First-principles data

F$_8$Ga$_2$Mn (space group P$\bar{1}$) by r²SCAN+rVV10 -> volume 12 Å³ per atom
Ca$_2$Si$_3$ (space group P3m1) by r²SCAN -> volume 24 Å³ per atom
Cl$_{10}$H$_6$N$_2$Si$_2$ (space group P1) by r²SCAN+D4 -> volume 21 Å³ per atom
As$_3$CsMn$_4$ (space group P4/mmm) by r²SCAN -> volume 24 Å³ per atom